At the HSE06 hybrid DFT level, Ge on In's site near the interface of amorphous HfO2 on amorphous In3GaZn2O8 (0.7 Å into the amorphous In3GaZn2O8 from interface 2, at a site bonded to 6 O) (remark: one site in one model; one charge is only metastable; this method missed its lab check; includes rebonding) shows a vertical level above valence band of amorphous In3GaZn2O8 (charge 0 to +1) of 1.67 eV, a relaxation energy after the vertical transition (charge 0 to +1) of 2.14 eV and a mass-weighted displacement ΔQ between the charge states (+1/0) of 13.5 amu^½ Å.